formula, space group, method, remark, mixing enthalpy with respect to Amm2 RbKAu2S2 and Amm2 RbKAu2Se2 [meV per atom]
Au2 K1 Rb1 S1 Se1, "Amm2, #38", hybrid DFT (HSE06), doubtful: it includes the strain energy of another functional's geometry, 5.218
Rb2K2Au4SeS3, Imm2, DFT (LDA), doubtful: it includes the strain energy of another functional's geometry, 2.850